First-principles data

Al₂GaYN₄ (space group P3m1, no. 156) was studied in PBE, where its crystal density equals 4.397 g/cc, its mean nearest-neighbour (NN) spacing equals 1.961 Å, its cell parameter a equals 3.301 Å, its lattice constant c equals 10.75 Å and its mean bond length between the Y site and its 4 nearest neighbours equals 2.183 Å. Within rev-vdW-DF2, ReV₂TaS₈ (space group P2/m, no. 10) is found to have a DOS near EF (about ±0.4 eV) of 0.572 states/eV per atom. ordered Cd₀.₂₅Hg₀.₂₅Zn₀.₅Se (space group P3m1, no. 156) (+3% equibiaxial strain in (0001)) was studied in PBE, where its calculated bandgap equals 0.2 eV. AlBNP (space group P3m1, no. 156) was studied in PBEsol, where its formation enthalpy equals -0.8 eV per atom. Within PBEsol, NbMo (space group Cmmm) (+3% biaxial strain in the (100) plane) (remark: without LO-TO splitting) is found to have a highest phonon wavenumber at q = 0 (without LO–TO splitting) of 226 cm^-1. A nanosheet of PdTa₂S₆ was studied in r2SCAN, where its DOS near EF (about ±0.2 eV) equals 0.138 states/eV per atom. Within PBEsol, ordered Hg₀.₈Mg₀.₂Se₀.₂Te₀.₈ (space group I-4, no. 82) (remark: doubtful: the gap is so narrow that the bands may be crossed or inverted) is found to have a calculated minimum direct band gap of 0.122 eV. Pb₃Sn₂Se₄Te (space group I4mm, no. 107) was studied in r2SCAN (remark: doubtful: it includes the strain energy of another functional's geometry), where its formation enthalpy equals -0.5 eV per atom. A sheet of TiS2 was studied in TPSS, where its valence band maximum below the vacuum level equals 5.8 eV. Within MS2, a sheet of NiH2O2 is found to have an average electron effective mass of 0.69 m₀. monoclinic NbAlO₄ (space group C2/m, no. 12) was studied in HSE06@PBE, where its calculated minimum direct band gap equals 5.940 eV. ordered Sn₀.₅Si₀.₅S₂ (space group P2/m, no. 10) was studied in r2SCAN+D3(BJ), where its calculated bandgap equals 0.9 eV.